Relaxed structures from a DFT study of an O vacancy near the interface of amorphous La2O3 on amorphous HfO2

They can include metastable forms and reference structures, such as a clean host or a free molecule. Learned potentials proposed many of the starting structures, and made any amorphous part.

A periodic cell (Hf40La36O133, charge +1, net moment 1 μB), relaxed in r2SCAN:
209
Lattice="11 0 0 0 11 0 0 0 24.8596" pbc="T T T"
La 1.955 9.256 0.048
O 4.456 6.198 0.302
Hf 9.627 7.162 0.308
O 8.269 2.237 0.356
La 1.156 4.827 0.45
O 0.538 7.484 0.804
La 7.643 10.627 0.946
O 0.696 10.889 0.877
La 4.448 1.986 1.124
La 7.507 4.426 1.414
O 8.859 8.574 1.432
O 0.287 3.013 1.534
O 9.508 5.629 1.64
O 5.905 8.629 1.571
O 2.88 8.612 2.014
O 6.041 0.636 2.322
O 4.346 3.761 2.529
La 4.031 6.088 2.782
O 1.554 5.636 2.924
La 0.757 0.801 2.969
O 6.411 5.879 3.002
O 3.248 0.878 3.199
La 0.815 7.892 3.221
La 4.558 9.819 3.187
O 9.405 0.241 3.367
La 7.747 7.802 3.391
O 8.063 3.519 3.498
La 10.528 4.232 3.599
La 7.527 1.277 4.105
O 9.81 7.761 4.415
O 1.056 9.954 4.399
O 0.987 2.619 4.5
La 3.448 2.848 4.55
O 6.698 9.544 4.524
O 3.937 8.195 4.88
La 6.519 4.666 5.044
O 4.137 5.115 5.009
O 5.78 2.484 5.577
La 9.866 10.041 5.625
O 7.342 6.701 5.738
O 10.024 4.34 5.842
La 2.655 10.481 6.132
O 8.578 0.955 6.245
La 5.761 8.341 6.447
La 2.753 6.451 6.54
O 0.703 7.474 6.527
La 9.592 6.493 6.64
O 2.781 1.866 6.662
La 0.445 2.579 6.86
O 5.09 10.514 7.064
O 0.582 10.771 7.096
La 6.649 1.209 7.492
O 9.13 8.798 7.564
O 1.721 4.483 7.675
O 3.068 8.671 7.687
O 4.461 5.639 8.003
La 3.879 3.359 8.245
La 0.63 8.816 8.488
O 5.896 8.157 8.945
O 6.535 3.066 8.973
O 9.599 6.056 9.013
O 0.533 2.214 9.223
La 4.321 9.893 9.29
O 7.404 0.14 9.541
O 4.274 1.249 9.5
La 8.053 8.849 9.615
La 0.662 4.922 9.873
La 7.862 4.781 9.961
O 1.861 7.054 9.971
O 2.079 10.23 9.961
La 4.171 6.536 10.056
La 9.669 0.981 10.205
O 10.239 9.608 10.348
O 3.034 3.989 10.391
O 9.596 3.502 10.558
La 2.106 1.375 10.663
La 6.018 1.708 11.086
O 4.006 8.59 11.57
La 1.398 8.818 11.717
O 6.057 3.886 11.764
O 8.251 1.508 12.137
O 0.06 1.217 12.17
O 3.811 1.552 12.347
O 7.724 9.684 12.288
O 1.07 4.675 12.431
O 8.319 5.31 12.389
O 10.881 7.124 12.365
O 4.525 5.916 12.494
La 9.841 3.362 12.848
La 3.34 3.86 12.79
La 8.753 7.766 13.017
Hf 6.477 5.265 13.15
Hf 4.324 7.767 13.342
O 2.028 10.647 13.281
Hf 8.065 0.143 13.554
O 2.325 7.53 13.617
O 6.024 0.881 13.656
O 6.364 7.309 13.719
Hf 0.852 6.182 13.801
Hf 3.809 0.368 14.009
Hf 0.372 0.548 14.088
O 9.851 9.93 14.086
O 9.605 1.583 14.516
O 4.51 9.489 14.501
O 1.292 2.276 14.569
O 5.48 4.16 14.575
O 10.643 4.654 14.722
O 2.497 4.989 14.872
O 7.831 5.769 15.001
O 10.337 7.309 15.022
O 4.027 2.023 15.096
Hf 6.133 2.129 15.32
O 4.535 7.026 15.48
O 7.678 8.973 15.507
O 7.629 0.617 15.613
Hf 6.624 7.193 15.835
Hf 1.138 3.704 15.927
O 7.894 3.133 16.018
O 2.809 10.827 15.958
Hf 9.502 5.625 16.147
Hf 9.729 9.022 16.055
Hf 4.178 4.855 16.162
O 10.998 10.989 16.168
Hf 3.901 9.01 16.432
O 5.365 0.495 16.551
Hf 9.289 1.467 16.65
O 2.853 3.461 16.94
O 0.479 5.674 16.876
O 5.334 3.121 17.026
O 10.698 2.908 17.139
O 8.73 7.279 17.083
Hf 6.862 10.3 17.091
O 2.204 8.321 17.178
O 5.729 8.543 17.237
Hf 3.694 1.578 17.262
O 5.97 5.616 17.27
O 8.838 10.465 17.482
O 3.396 6.029 17.637
Hf 1.449 10.33 17.564
O 10.848 8.973 17.745
Hf 7.131 3.729 17.856
O 8.788 4.925 17.975
O 1.801 1.345 18.066
O 7.913 1.84 18.187
O 3.563 10.288 18.218
Hf 1.458 6.572 18.348
O 1.421 4.539 19.036
Hf 4.847 6.241 19.018
O 6.269 10.354 19.024
O 10.128 1.063 19.175
O 4.541 1.693 19.193
Hf 0.556 2.663 19.187
Hf 8.897 6.53 19.214
O 8.482 8.508 19.261
Hf 9.868 10.018 19.354
O 10.862 6.973 19.637
O 0.961 10.294 19.566
O 6.86 6.507 19.696
O 7.01 3.424 19.837
O 4.425 4.554 19.876
Hf 4.473 10.786 19.966
O 2.743 6.649 20.094
O 4.793 7.97 20.077
Hf 6.694 8.646 20.188
O 9.924 3.352 20.289
Hf 8.44 1.872 20.35
Hf 5.244 2.848 20.814
O 8.47 10.766 20.792
O 1.705 2.629 20.851
Hf 2.429 4.686 20.866
O 3.155 9.656 21.143
O 9.071 5.898 21.282
O 10.353 9.146 21.252
O 5.737 9.972 21.431
O 0.64 5.25 21.503
Hf 1.233 9.97 21.488
O 6.709 1.689 21.639
O 4.122 1.067 21.683
O 7.569 7.976 21.833
Hf 3.624 7.672 21.855
Hf 10.818 7.06 21.954
O 3.715 3.503 22.075
Hf 10.123 4.071 22.276
O 6.102 4.27 22.271
O 9.101 2.222 22.389
O 1.546 8.147 22.435
Hf 7.342 5.962 22.47
O 2.987 5.872 22.592
Hf 8.56 9.618 22.558
O 1.101 0.455 22.716
O 5.375 6.723 22.682
Hf 2.465 2.051 22.88
Hf 5.004 10.755 23.146
O 0.657 3.166 23.362
O 8.389 4.422 23.396
O 9.712 8.144 23.368
Hf 7.268 2.593 23.474
Hf 4.491 4.799 23.63
O 4.122 8.859 23.649
O 10.594 5.793 23.655
O 6.721 9.481 23.847
O 9.08 10.8 23.974
O 3.367 0.613 24.153
O 6.072 1.017 24.226
O 7.426 6.655 24.431
O 3.066 3.467 24.465
La 10.474 1.508 24.587
Hf 5.709 7.801 24.64
O 5.863 3.652 24.709

A periodic cell (Hf40La36O133, charge -1, net moment 1 μB), relaxed in r2SCAN:
209
Lattice="11 0 0 0 11 0 0 0 24.8596" pbc="T T T"
La 1.963 9.169 0.087
La 1.233 4.717 0.326
O 4.441 6.165 0.3
O 8.283 2.181 0.369
Hf 9.664 7.112 0.351
O 0.586 7.352 0.869
La 7.628 10.569 0.942
O 0.713 10.838 0.87
La 4.361 1.958 1.108
O 8.871 8.527 1.447
O 0.321 3.039 1.498
La 7.556 4.361 1.491
O 5.905 8.572 1.591
O 9.478 5.636 1.737
O 2.889 8.566 2.045
O 5.994 0.619 2.257
O 3.752 3.818 2.369
La 4.034 6.05 2.87
La 0.725 0.801 2.967
O 3.227 0.849 3.149
O 6.369 5.729 3.061
La 4.547 9.803 3.215
La 0.783 7.951 3.331
O 9.438 0.177 3.354
La 7.691 7.715 3.416
O 8.128 3.476 3.557
La 10.575 4.283 3.682
O 1.565 5.842 3.698
La 7.52 1.234 4.041
O 0.939 2.582 4.537
La 3.426 2.82 4.53
O 9.729 7.838 4.457
O 6.631 9.48 4.484
O 1.062 10.019 4.457
O 3.907 8.149 4.901
O 4.263 4.97 5.062
O 5.735 2.308 5.291
La 6.588 4.536 5.325
La 9.842 10.075 5.682
O 7.312 6.706 5.782
O 9.98 4.381 5.87
O 8.459 0.926 6.205
La 2.622 10.547 6.193
La 2.625 6.452 6.37
O 0.648 7.638 6.501
La 5.69 8.309 6.501
La 9.582 6.567 6.646
O 2.791 1.96 6.728
La 0.452 2.65 6.917
O 5.039 10.543 7.052
O 0.538 10.881 7.165
La 6.556 1.289 7.454
O 1.67 4.569 7.639
O 9.092 8.832 7.617
O 3.01 8.784 7.723
O 4.321 5.875 7.908
O 6.498 3.61 7.96
La 3.89 3.531 8.236
La 0.63 8.847 8.531
O 9.653 6.035 8.977
O 5.855 8.28 8.957
O 0.524 2.369 9.29
La 4.308 10.006 9.311
O 4.446 1.408 9.5
O 7.394 0.317 9.551
La 7.78 4.815 9.678
La 8.007 8.957 9.674
La 0.624 4.975 9.926
La 4.121 6.623 10.031
O 1.795 7.108 9.99
O 2.065 10.331 9.996
La 9.714 0.989 10.205
O 2.928 4.038 10.363
O 10.229 9.593 10.38
O 9.235 3.332 10.492
La 2.133 1.474 10.667
O 5.968 4.045 11.223
La 6.089 1.71 11.314
O 3.969 8.58 11.579
La 1.362 8.841 11.761
O 0.107 1.302 12.184
O 8.329 1.259 12.169
O 8.266 5.346 12.243
O 10.849 7.106 12.344
O 7.659 9.56 12.318
O 3.834 1.579 12.365
O 0.978 4.651 12.42
O 4.404 5.855 12.402
La 3.181 3.894 12.788
La 9.547 3.328 12.858
Hf 6.417 5.054 12.916
La 8.677 7.606 13.001
Hf 4.282 7.674 13.336
O 2.036 10.659 13.278
O 6.024 0.754 13.626
O 2.27 7.476 13.596
Hf 8.055 10.977 13.621
O 6.298 7.149 13.666
Hf 0.775 6.162 13.809
Hf 3.857 0.342 14.018
Hf 0.395 0.579 14.086
O 9.868 9.88 14.109
O 4.448 9.422 14.446
O 9.594 1.534 14.544
O 5.292 4.345 14.534
O 1.377 2.245 14.608
O 10.621 4.562 14.729
O 2.429 4.992 14.888
Hf 6.269 2.408 14.976
O 7.889 5.79 14.96
O 10.323 7.233 15.006
O 4.183 1.981 15.085
O 4.497 7.039 15.485
O 7.67 8.933 15.47
O 7.519 0.711 15.662
Hf 6.58 7.106 15.76
Hf 1.142 3.677 15.94
O 2.757 10.853 15.936
O 8.03 3.246 16.039
Hf 9.742 8.928 16.043
O 0.002 0.001 16.178
Hf 4.152 4.846 16.162
Hf 9.449 5.471 16.166
Hf 3.985 9.079 16.431
O 5.154 0.014 16.523
Hf 9.292 1.429 16.641
O 5.421 3.04 16.916
O 2.896 3.406 16.9
O 0.457 5.666 16.889
O 8.779 7.21 17.093
Hf 6.862 10.233 17.056
Hf 3.777 1.511 17.189
O 10.698 2.891 17.158
O 5.958 5.568 17.235
O 2.255 8.354 17.184
O 5.778 8.426 17.263
O 8.859 10.433 17.447
Hf 1.464 10.326 17.546
O 3.371 6.028 17.648
O 10.873 8.925 17.731
Hf 7.124 3.651 17.849
O 8.773 4.876 18.035
O 1.858 1.348 18.062
O 7.929 1.806 18.209
Hf 1.454 6.611 18.304
O 3.507 10.284 18.292
O 1.436 4.514 19.021
Hf 4.868 6.252 18.975
O 6.277 10.316 19.009
O 10.149 1.036 19.17
O 4.624 1.676 19.155
Hf 0.59 2.63 19.161
Hf 8.908 6.517 19.189
O 8.491 8.5 19.249
Hf 9.877 9.997 19.332
O 0.958 10.262 19.568
O 6.874 6.506 19.669
O 10.872 6.953 19.657
O 7.044 3.416 19.858
O 4.468 4.562 19.851
Hf 4.492 10.779 19.956
O 2.731 6.647 20.102
O 4.801 7.945 20.093
Hf 6.705 8.624 20.175
Hf 8.46 1.85 20.347
O 9.953 3.307 20.308
O 1.735 2.604 20.839
Hf 5.277 2.838 20.789
Hf 2.445 4.677 20.829
O 8.496 10.742 20.798
O 3.179 9.648 21.187
O 9.082 5.861 21.298
O 10.356 9.108 21.26
O 5.762 9.952 21.431
O 0.66 5.212 21.514
Hf 1.243 9.936 21.482
O 6.728 1.678 21.639
O 4.141 1.055 21.668
O 7.584 7.946 21.831
Hf 10.828 7.023 21.947
Hf 3.628 7.639 21.854
O 3.744 3.501 22.027
Hf 10.122 4.039 22.271
O 6.131 4.237 22.305
O 9.11 2.191 22.415
O 1.553 8.113 22.44
Hf 7.368 5.939 22.498
O 2.996 5.841 22.607
Hf 8.585 9.572 22.552
O 1.093 0.442 22.681
O 5.391 6.683 22.688
Hf 2.493 2.013 22.814
Hf 5.006 10.707 23.141
O 0.666 3.135 23.358
O 8.407 4.391 23.421
O 9.734 8.097 23.393
Hf 7.269 2.565 23.493
Hf 4.522 4.772 23.619
O 10.616 5.744 23.671
O 4.124 8.814 23.666
O 6.713 9.439 23.858
O 9.084 10.75 23.983
O 3.363 0.574 24.132
O 6.064 0.99 24.204
O 3.085 3.392 24.373
O 7.436 6.623 24.45
La 10.486 1.455 24.569
Hf 5.703 7.75 24.661
O 5.861 3.627 24.768

A periodic cell (Hf40La36O133, charge -1, net moment 1 μB), relaxed in r2SCAN:
209
Lattice="11 0 0 0 11 0 0 0 24.8596" pbc="T T T"
La 1.976 9.154 0.094
La 1.244 4.698 0.336
O 4.443 6.163 0.292
O 8.292 2.171 0.362
Hf 9.666 7.102 0.353
O 0.591 7.341 0.866
La 7.632 10.557 0.944
O 0.713 10.816 0.87
La 4.363 1.948 1.104
O 0.319 3.025 1.488
La 7.562 4.345 1.5
O 8.879 8.514 1.453
O 5.911 8.574 1.587
O 9.486 5.625 1.736
O 2.9 8.536 2.048
O 6.002 0.607 2.252
O 3.692 3.821 2.341
La 4.032 6.031 2.863
La 0.729 0.785 2.968
O 6.359 5.718 3.035
O 3.232 0.841 3.102
La 4.549 9.789 3.222
La 0.769 7.958 3.318
O 9.453 0.145 3.377
La 7.679 7.702 3.427
O 8.133 3.447 3.553
La 10.565 4.278 3.684
O 1.552 5.864 3.745
La 7.518 1.204 4.055
O 0.932 2.579 4.518
La 3.428 2.788 4.514
O 9.725 7.841 4.464
O 6.608 9.452 4.486
O 1.103 10.009 4.458
O 3.899 8.155 4.936
O 4.251 4.936 5.045
O 5.724 2.249 5.261
La 6.575 4.497 5.352
La 9.867 10.06 5.688
O 7.299 6.692 5.773
O 9.96 4.38 5.862
O 8.478 0.913 6.223
La 2.666 10.505 6.224
La 2.572 6.419 6.318
O 0.637 7.665 6.523
La 5.67 8.249 6.541
La 9.566 6.568 6.647
O 2.787 1.933 6.701
La 0.427 2.615 6.89
O 5.101 10.495 7.107
O 0.574 10.865 7.152
La 6.603 1.294 7.496
O 1.623 4.538 7.619
O 9.086 8.838 7.633
O 6.395 3.681 7.781
O 3.069 8.742 7.78
O 4.24 5.881 7.871
La 3.855 3.526 8.196
La 0.662 8.873 8.541
O 9.541 6.016 8.954
O 5.893 8.093 9.085
O 0.488 2.291 9.252
La 4.43 9.985 9.356
O 4.417 1.426 9.487
O 7.155 0.025 9.585
La 7.788 4.627 9.606
La 8.058 8.9 9.691
La 0.543 4.932 9.936
La 3.978 6.625 9.977
O 1.703 7.122 10.015
O 2.145 10.303 10.007
La 9.653 1.07 10.185
O 2.879 4.046 10.354
O 10.248 9.681 10.364
La 2.124 1.443 10.63
O 9.532 3.56 10.645
O 5.946 4.045 11.185
La 6.05 1.678 11.273
O 3.962 8.578 11.572
La 1.342 8.869 11.767
O 8.049 5.678 11.961
O 8.314 1.313 12.14
O 0.094 1.339 12.198
O 7.683 9.565 12.346
O 3.809 1.588 12.362
O 0.98 4.691 12.443
O 4.415 5.871 12.365
O 10.823 7.132 12.383
La 3.158 3.902 12.76
La 9.592 3.361 12.902
Hf 6.388 5.081 12.857
La 8.689 7.656 13.112
Hf 4.273 7.69 13.324
O 2.031 10.674 13.282
Hf 8.063 0.028 13.609
O 6.031 0.785 13.62
O 2.268 7.506 13.598
O 6.274 7.175 13.664
Hf 0.786 6.192 13.829
Hf 3.856 0.362 14.017
Hf 0.397 0.6 14.082
O 9.869 9.909 14.122
O 4.443 9.438 14.433
O 9.584 1.546 14.538
O 5.307 4.37 14.529
O 1.363 2.272 14.616
O 10.63 4.596 14.743
O 2.436 5.01 14.889
O 7.934 5.837 14.903
Hf 6.273 2.443 14.967
O 10.344 7.27 15.039
O 4.188 2.002 15.08
O 4.485 7.051 15.481
O 7.679 8.928 15.474
O 7.522 0.726 15.657
Hf 6.566 7.107 15.749
O 2.754 10.87 15.934
O 8.032 3.275 16.032
Hf 1.149 3.699 15.956
Hf 4.152 4.858 16.149
Hf 9.752 8.965 16.066
O 10.998 0.016 16.188
Hf 9.453 5.497 16.179
Hf 3.98 9.089 16.42
O 5.151 0.022 16.511
Hf 9.293 1.44 16.648
O 5.431 3.049 16.909
O 2.906 3.418 16.899
O 0.458 5.678 16.896
Hf 6.859 10.239 17.043
O 8.785 7.22 17.106
Hf 3.785 1.523 17.187
O 10.699 2.902 17.157
O 5.969 5.579 17.217
O 2.254 8.366 17.184
O 5.775 8.433 17.243
O 8.853 10.443 17.454
O 3.378 6.037 17.643
Hf 1.469 10.344 17.554
O 10.881 8.945 17.749
Hf 7.128 3.663 17.85
O 8.779 4.884 18.04
O 1.866 1.364 18.059
O 7.93 1.82 18.202
Hf 1.464 6.622 18.309
O 3.511 10.294 18.288
O 1.443 4.518 19.015
Hf 4.872 6.259 18.97
O 6.28 10.316 18.998
O 4.635 1.682 19.149
O 10.148 1.047 19.156
Hf 0.593 2.639 19.163
Hf 8.918 6.524 19.196
O 8.504 8.507 19.258
Hf 9.883 10.01 19.344
O 0.965 10.287 19.578
O 6.878 6.514 19.653
O 10.884 6.959 19.66
O 4.479 4.566 19.841
O 7.053 3.426 19.858
Hf 4.5 10.783 19.953
O 2.74 6.65 20.097
O 4.808 7.95 20.089
Hf 6.712 8.628 20.171
Hf 8.465 1.859 20.35
O 9.959 3.313 20.308
O 1.74 2.609 20.836
Hf 5.285 2.843 20.788
Hf 2.453 4.68 20.825
O 8.504 10.752 20.802
O 3.188 9.65 21.185
O 9.089 5.864 21.298
O 10.365 9.112 21.264
O 5.772 9.958 21.425
O 0.668 5.212 21.511
Hf 1.253 9.937 21.487
O 6.735 1.683 21.634
O 4.149 1.057 21.662
O 7.588 7.944 21.826
Hf 3.639 7.64 21.855
O 3.751 3.503 22.019
Hf 10.838 7.022 21.952
Hf 10.132 4.04 22.277
O 6.138 4.239 22.303
O 9.117 2.191 22.411
O 1.563 8.112 22.442
Hf 7.376 5.939 22.501
O 3.006 5.841 22.598
Hf 8.59 9.568 22.553
O 1.099 0.445 22.681
O 5.399 6.684 22.684
Hf 2.502 2.014 22.809
Hf 5.013 10.705 23.137
O 0.673 3.131 23.358
O 8.414 4.389 23.42
O 9.735 8.089 23.392
Hf 7.277 2.562 23.495
Hf 4.53 4.769 23.617
O 10.626 5.739 23.668
O 4.132 8.812 23.663
O 6.719 9.435 23.853
O 9.089 10.743 23.983
O 3.37 0.572 24.125
O 6.071 0.987 24.198
O 3.094 3.385 24.361
O 7.442 6.622 24.45
La 10.496 1.444 24.567
Hf 5.709 7.746 24.662
O 5.868 3.624 24.766

A periodic cell (Hf40La36O133, charge -2), relaxed in r2SCAN:
209
Lattice="11 0 0 0 11 0 0 0 24.8596" pbc="T T T"
La 1.963 9.186 0.094
La 1.236 4.747 0.3
O 4.439 6.164 0.32
O 8.278 2.185 0.37
Hf 9.675 7.13 0.363
O 0.589 7.38 0.899
La 7.62 10.558 0.915
O 0.714 10.86 0.862
La 4.397 1.946 1.105
O 8.849 8.535 1.448
O 0.346 3.056 1.497
La 7.57 4.359 1.492
O 5.905 8.555 1.609
O 9.494 5.633 1.727
O 2.901 8.608 2.055
O 6.033 0.59 2.266
O 3.904 3.789 2.41
La 4.109 6.02 2.9
La 0.805 0.787 2.97
O 3.283 0.855 3.103
O 6.435 5.726 3.081
La 4.585 9.79 3.243
O 9.539 0.151 3.403
La 7.732 7.717 3.442
La 0.888 7.943 3.393
O 8.182 3.442 3.544
La 10.62 4.271 3.656
O 1.637 5.806 3.68
La 7.598 1.196 4.029
O 1.006 2.589 4.509
La 3.507 2.779 4.54
O 9.79 7.838 4.455
O 6.655 9.449 4.519
O 1.198 10.031 4.485
O 3.968 8.08 4.907
O 4.345 4.919 5.095
O 5.796 2.221 5.273
La 6.682 4.463 5.355
La 9.951 10.08 5.701
O 7.375 6.654 5.827
O 10.011 4.371 5.857
O 8.562 0.929 6.194
La 2.728 10.487 6.277
La 2.695 6.379 6.383
O 0.755 7.648 6.446
La 9.664 6.575 6.625
La 5.72 8.201 6.572
O 2.862 1.905 6.739
La 0.494 2.63 6.876
O 5.147 10.419 7.14
O 0.658 10.828 7.199
La 6.635 1.199 7.452
O 1.712 4.525 7.603
O 9.176 8.82 7.574
O 6.604 3.555 7.843
O 3.165 8.654 7.784
O 4.381 5.804 7.93
La 3.969 3.483 8.243
La 0.753 8.772 8.54
O 9.652 6.193 8.987
O 6.004 8.052 9.124
O 0.443 2.348 9.21
O 7.527 0.113 9.412
La 4.477 9.899 9.438
O 4.51 1.363 9.465
La 7.772 4.852 9.562
La 8.191 8.877 9.655
La 0.585 4.903 9.947
O 1.768 7.012 9.994
O 2.217 10.225 9.973
La 4.053 6.479 10.085
La 9.67 1.015 10.191
O 2.864 3.882 10.343
O 10.345 9.654 10.319
La 2.13 1.429 10.499
O 9.256 3.436 10.46
O 5.897 4.323 10.857
La 5.942 1.906 11.395
O 3.963 8.473 11.578
La 1.332 8.853 11.777
O 8.047 5.555 12.023
O 0.113 1.292 12.137
O 8.259 1.316 12.081
O 3.681 1.401 12.291
O 7.711 9.547 12.286
O 0.883 4.677 12.39
O 10.764 7.156 12.353
O 4.243 5.758 12.461
La 9.454 3.403 12.831
Hf 6.245 4.991 12.793
La 3.09 3.706 12.943
La 8.61 7.607 13.135
Hf 4.196 7.61 13.366
O 1.962 10.575 13.359
Hf 8.003 0.054 13.566
O 5.972 0.729 13.553
O 2.185 7.497 13.604
O 6.195 7.125 13.653
Hf 0.716 6.168 13.787
Hf 3.825 0.312 14.001
Hf 0.348 0.597 14.049
O 9.805 9.922 14.142
O 4.389 9.388 14.44
O 9.54 1.572 14.461
O 1.324 2.274 14.589
O 5.424 4.562 14.711
O 10.581 4.571 14.731
Hf 6.165 2.545 14.801
O 2.369 5.011 14.91
O 4.096 2.039 14.981
O 7.939 5.905 14.954
O 10.328 7.261 15.023
O 4.391 7.039 15.512
O 7.635 8.871 15.5
O 7.483 0.734 15.611
Hf 6.478 7.051 15.739
Hf 1.091 3.69 15.949
O 2.73 10.886 15.945
O 8.102 3.352 16.029
Hf 9.711 8.928 16.054
O 10.97 0.079 16.178
Hf 4.096 4.882 16.183
Hf 9.407 5.43 16.204
Hf 3.936 9.079 16.431
O 5.115 0.03 16.469
Hf 9.245 1.451 16.562
O 5.376 3.029 16.87
O 2.851 3.406 16.895
O 0.421 5.651 16.919
Hf 6.831 10.243 16.998
Hf 3.762 1.532 17.155
O 10.672 2.888 17.178
O 8.848 7.197 17.153
O 2.204 8.366 17.19
O 5.732 8.426 17.229
O 5.929 5.588 17.285
O 8.818 10.465 17.436
Hf 1.434 10.366 17.537
O 3.348 6.048 17.698
O 10.841 8.987 17.734
Hf 7.095 3.618 17.792
O 1.849 1.363 18.086
O 8.716 4.873 18.082
O 7.942 1.815 18.18
Hf 1.428 6.615 18.315
O 3.485 10.283 18.284
O 1.422 4.526 19.044
Hf 4.869 6.261 19.002
O 6.242 10.316 18.97
O 4.602 1.686 19.142
Hf 0.57 2.639 19.171
Hf 8.892 6.531 19.187
O 10.143 1.05 19.26
O 8.477 8.521 19.258
Hf 9.856 10.02 19.33
O 0.949 10.269 19.569
O 6.865 6.532 19.709
O 10.861 6.978 19.674
O 7.004 3.405 19.824
O 4.44 4.577 19.875
Hf 4.471 10.789 19.935
O 2.701 6.666 20.14
O 4.788 7.964 20.106
Hf 6.696 8.655 20.175
Hf 8.441 1.874 20.338
O 9.927 3.344 20.311
Hf 5.258 2.844 20.779
Hf 2.429 4.689 20.847
O 8.445 10.747 20.795
O 1.718 2.622 20.855
O 3.17 9.664 21.201
O 9.077 5.881 21.323
O 10.338 9.136 21.266
O 5.75 9.985 21.419
O 0.646 5.231 21.53
Hf 1.231 9.958 21.481
O 6.714 1.7 21.641
O 4.123 1.071 21.662
O 7.565 7.97 21.844
Hf 10.815 7.042 21.948
Hf 3.603 7.647 21.859
O 3.736 3.513 22.043
Hf 10.107 4.056 22.272
O 6.128 4.25 22.299
O 9.101 2.203 22.412
Hf 7.356 5.959 22.498
O 1.537 8.136 22.45
Hf 8.583 9.587 22.541
O 2.975 5.851 22.643
O 1.083 0.461 22.685
O 5.372 6.689 22.697
Hf 2.487 2.024 22.822
Hf 4.991 10.714 23.131
O 0.659 3.154 23.364
O 8.398 4.404 23.427
O 9.727 8.11 23.401
Hf 7.263 2.578 23.485
Hf 4.522 4.779 23.622
O 10.614 5.763 23.688
O 4.114 8.822 23.674
O 6.692 9.449 23.861
O 9.082 10.766 23.972
O 3.356 0.579 24.13
O 6.057 0.997 24.196
O 3.087 3.398 24.395
O 7.424 6.634 24.451
La 10.483 1.474 24.578
Hf 5.692 7.752 24.669
O 5.87 3.638 24.762
